Calculated properties

Task: estimate the PBEsol result for β-K2SO4-type barium orthosilicate (+1.5% biaxial strain in the (010) plane, other dimensions held).
Answer: electron band mass 0.43 m_0

Task: estimate the HSE06@PBE result for monoclinic ordered Ge1.5Si1.5N4 in No. 5 (+1% uniaxial strain along [100]).
Answer: calculated smallest direct gap 4.304 eV

Task: estimate the LDA result for rhombohedral Al5ScN6 in No. 146 (+1% biaxial strain in the (11-20) plane).
Answer: ΔE vs. the undeformed cell 2.003 meV/atom and average of the two in-plane principal stresses (tension taken as positive) 3.092 GPa

Q: What does CHGNet 0.3.0 (machine-learned potential) give for trigonal Al2TaZr3C2 in No. 156 (+1.5% uniaxial strain along [0001])?
A: The cell volume per atom is 16.6 Å³/atom.

Q: What does MACE-MPA-0 (machine-learned potential) give for hexagonal ordered In0.5Al0.5O in No. 194 (remark: without LO-TO splitting)?
A: The ω_max(Γ) is 589 1/cm.

Q: What does PBEsol give for monoclinic AlRuTi2O6 in No. 12 (at 12 GPa)?
A: The calculated band-gap energy is 0.00 eV.

Task: estimate the r²SCAN result for monoclinic VTiO4 in No. 14.
Answer: average DOS within approximately ±0.4 eV of the Fermi level 0.222 states/eV per atom, spin polarisation in the vicinity of the Fermi level 99.79 % and highest spin moment of any atom 1.000 μ_B

Q: What does PBE give for a freestanding sheet of TiSSe (-1.2% biaxial strain in its plane) (remark: doubtful)?
A: The E_vac − E_F is 5.47 eV.

Task: estimate the PBEsol result for tetragonal zirconium germanate (ZrGeO4) in No. 125.
Answer: Debye temperature (elastic) 548.2 K

Task: estimate the PBEsol result for orthorhombic Co4RuSi10 in No. 71 (+1.5% biaxial strain in the (001) plane).
Answer: average DOS within approximately ±0.4 eV of the Fermi level 0.425 states/eV per atom

Task: estimate the r²SCAN+rVV10 result for hexagonal Sn3AuZr5 in No. 193 (remark: doubtful: it includes the strain energy of another functional's geometry).
Answer: ΔE_f -0.69 eV per atom

Q: What does PBE give for MgZnTe2 in P4/mmm?
A: The calculated band-gap energy is 0.00 eV.

Task: estimate the GW (G₀W₀@LDA) result for trigonal NaK2Cl3 in No. 164 (+0.75% biaxial strain in the (0001) plane).
Answer: calculated band-gap energy 7.99 eV

Task: estimate the SCAN result for 4H-germanium carbide in No. 186.
Answer: hole effective mass m_h* harmonically averaged over directions 0.426 m_0

Task: estimate the PBEsol result for hexagonal BiRu3Hf3AsP in No. 174 (at 5 GPa).
Answer: cell volume per atom 16.2 Å³/atom

Q: What does PBE give for MgGeN2 in R3m (at 5 GPa)?
A: The cell volume per atom is 11.9 Å³/atom.

Q: What does r²SCAN give for HfWO5 in Pmn21?
A: The calculated smallest direct gap is 1.074 eV.

Q: What does PBE+U give for cubic TiHfPb2O6 in No. 225?
A: The cell volume per atom is 13.5 Å³/atom.

Task: estimate the LAK result for tetragonal SnZrSr2O6 in No. 123 (at 9 GPa).
Answer: calculated smallest direct gap 4.383 eV

Task: estimate the PBE result for phenacite-type germanium nitride.
Answer: ΔE_f 0.01 eV per atom
In the lab, Ge3N4 (phase not stated) shows a formation enthalpy of -15.1 kcal/mol (298 K).

Task: estimate the PBEsol result for ZrTaNbN3 in C2/c.
Answer: average DOS within approximately ±0.4 eV of the Fermi level 0.347 states/eV per atom

Task: estimate the SevenNet-0+D3(BJ) (machine-learned potential) result for trigonal Ga4TeSeS2 in No. 156 (remark: without LO-TO splitting).
Answer: ω_max(Γ) 295 1/cm

Task: estimate the HSE06 result for 1T-TiS2 in P-3m1 (+2% biaxial strain in the (0001) plane, other dimensions held).
Answer: calculated smallest direct gap 1.088 eV

Q: What does r²SCAN give for monoclinic Nb4Hf3C3N4 in No. 8 (+1% uniaxial strain along [010])?
A: The average DOS within approximately ±0.4 eV of the Fermi level is 0.316 states/eV per atom, the ΔE vs. the undeformed cell is 1.499 meV/atom and the uniaxial tensile stress (negative in compression) is 4.245 GPa.

Q: What does PET-OMat-S (machine-learned potential) give for tetragonal PbSb2Te4 in No. 119?
A: The cell volume per atom is 35.5 Å³/atom.

Q: What does bond-order (force field) give for zinc telluride (ZnTe) (+0.8% biaxial strain in the (001) plane)?
A: The ΔE vs. the undeformed cell is 0.714 meV/atom and the average of the two in-plane principal stresses (tension taken as positive) is 0.511 GPa.

Task: estimate the rev-vdW-DF2 result for tetragonal Sb2RuCoO6 in No. 99 (at 4 GPa).
Answer: cell volume per atom 11.6 Å³/atom

Task: estimate the HSE06 result for trigonal ordered AlSe0.75S0.25 in No. 156.
Answer: calculated band-gap energy 1.89 eV

Q: What does PBE give for Ta5Nb3C8 in R3m?
A: The average DOS within approximately ±0.4 eV of the Fermi level is 0.342 states/eV per atom.

Q: What does PBE give for orthorhombic PZT 50/50 (Pb2ZrTiO6) in No. 25?
A: The cell volume per atom is 14.3 Å³/atom.

Task: estimate the PBEsol result for PbSb2O6-type CaSb2O6 in P-31m.
Answer: a 5.270 Å, c 5.025 Å, calculated density 5.215 g/cm^3, average distance from each atom to its closest neighbor 2.048 Å, distance from calcium to the closest atom in its first coordination shell 2.395 Å and first-shell Ca bond distance (max.) 2.395 Å
In the lab, it shows a = 5.22, c = 5.01 Å.

Q: What does LDA give for monoclinic Hf4S3Se3Te2 in No. 6?
A: The average DOS within approximately ±0.4 eV of the Fermi level is 0.180 states/eV per atom.